DFT results

| Crystal | Space group | System | Theory | Result |
|---|---|---|---|---|
| B2PSb | P3m1 | (11-20) surface, 6.9 Å film | HSE03 | electron affinity 4.08 eV |
| orthorhombic GaAl3P2As2 | Fmm2 | - | PET-MAD-S 1.6+D3(BJ) (machine-learned potential) | volume 21.3 Å³ per atom |